Simulation summary

Calculations on interstitial hydrogen (H_i) in cubic BAs in F-43m (uncharged, spin moment 1 μB per defect, 1e20 defects per cm³) with r2SCAN + T-matrix and Boltzmann transport (remark: this method missed its lab check; leaves out scattering by the defect's spin or reorientation; rough, as an atom is too loosely held to be harmonic) yield a reduction in lattice thermal conductivity at 300 K of 87 % and an added lattice thermal resistivity Δ(1/κL) at 300 K of 4.4 m K/kW.